Computed values

[PBEsol ΔSCF on r2SCAN+rVV10 geometries] hydroxylated monoclinic HfO2(-111), with 2.3 terminal OH and 2.3 bridging OH per nm², As atom (bonded to 3 H, and to Hf of the surface) of intact adsorbed AsH3, coverage 0.76 per nm² (remark: its lab check passed, but had no case like this; its calibration, in a metal, may not carry over): As 3d5/2 XPS peak position on a binding-energy scale zeroed at the adsorbate-free surface's vacuum level and calibrated with one measured line = 48.02 eV
[RPBE ΔSCF on r2SCAN+rVV10 geometries] bare W(110), As atom (bonded to 4 W of the surface) of reacted AsH3 (split into As (on W) and 3 × H (on W)), coverage 0.88 per nm² (remark: its lab check passed, but had no case like this; its calibration, in a metal, may not carry over; other products may be lower): Fermi-referenced As 3d5/2 XPS binding energy calibrated to a single measured peak = 40.35 eV
[HSE06 ΔSCF on r2SCAN+rVV10 geometries] bare, unpassivated (110) GaAs, surface As atom (bonded to 3 Ga, and to In of the adsorbate; 0.2 Å below the adsorbate-free surface's top heavy atom) beside reacted InMe3 (split into C2H6In (on As) and CH3 (on Ga)), adsorption density 0.74 nm⁻² (remark: its lab check passed, but had no case like this; its calibration, in a metal, may not carry over; other products may be lower): As 3d5/2 XPS peak position on a binding-energy scale zeroed at the adsorbate-free surface's vacuum level and calibrated with one measured line = 45.83 eV
[HSE06 ΔSCF on r2SCAN+rVV10 geometries] bare, unpassivated (110) In0.5Ga0.5As, surface As atom (bonded to Ga and 2 In; level with the surface's top heavy atom; one of 3 alike) (remark: its lab check passed, but had no case like this; the alloy is an ordered stand-in; its calibration, in a metal, may not carry over): As 3d5/2 BE (vs. E_vac, one-point calibration to experiment) = 45.34 eV